DFT results

Formula  Symmetry  System  Functional  Magnetic moment per atom [μB per atom]
FeCo3Al2  P4/mmm, #123  [001] axis strained uniaxially by +0.5%  DFT (r2SCAN)  0.87
VMn2Ge  P4/mmm  on the lattice of VMn2Si  PBEsol+SOC  0.22
VCrB4  Pmma, #51  -  r2SCAN+rVV10  0.36
Cr2OSBr2  Pmmn, #59  under an applied pressure of 1.5 GPa  r2SCAN+rVV10  1.00